DFT results

crystal	system	theory	remark	c-axis soft-mode frequency [cm^-1]
perovskite cell of 4 SrTiO₃ units with co-substitution of 1 Sr by La and 1 Ti by Al	lowest arrangement found, (001) film clamped to the lattice of SrRuO3, space group P1, pseudocubic axes a ≤ b	LDA	the same calculation in r2SCAN+rVV10 missed its lab check; for one orientation of the dopants; the cell is polar, so this may be a frozen ferroelectric's response; r2SCAN+rVV10 missed a lab check of how strain shifts anatase's soft mode; omits the quantum motion that keeps real SrTiO3 non-polar	284